α-cristobalite SiO2(101) with 4.9 single silanols per nm², etch step (*O)SiF2(CH3) + HF(g) + H2O(g) → *OH + H2O(g) + SiF3(CH3)(g) (HF breaking the last Si-O back bond, with H2O as the proton's relay), 1.63 nm² cell
functional: HSE06-D3(BJ)//r²SCAN+rVV10
position of the slab's lowest empty electronic level after the step and loss of any gaseous product (vacuum level set to zero): -1.39 eV

Ge(110) surface with each topmost Ge atom bonded to one H atom, etch step (*Ge)(*GeH)GeCl2 → the surface without it + GeCl2(g) (GeCl2 leaving; once the site has reacted with 1 HCl), simulation box with 1.36 nm² in-plane area
functional: r²SCAN+rVV10
remark: its k-points omit Γ, so the gap may be too wide
position of the slab's lowest empty electronic level after the step and loss of any gaseous product (vacuum level set to zero): -3.61 eV